DFT results

compound & functional & remark & log10(k$_{rev}$/s⁻¹) at 300 °C, per site at unit coverages \\
\hline
Mo(CH$_{3}$)Cl$_{4}$* dissociation into MoCl$_{4}$* and CH$_{3}$* on Mo(110) & harmonic transition-state theory on optB88-vdW//rev-vdW-DF2 & the same calculation in rev-vdW-DF2 missed its lab check on barriers; only an estimate, as no saddle converged; a reactant or product has no intact minimum & 0.1 \\
reaction Br2* → 2 Br* on Mo/Si-terminated tetragonal MoSi2(110) & harmonic transition-state theory on rev-vdW-DF2 & this method missed its lab check on barriers; no saddle, as the path falls straight to the products; a reactant or product has no intact minimum & 5.7 \\